Task: estimate the BEEF-vdW result for La6As2SbBi2P in #12 (remark: doubtful: it includes the strain energy of another functional's geometry).
Answer: ΔE_mix vs. C2/m La6As2SbBi3 and C2/m La6As2SbP3 12.85 meV atom⁻¹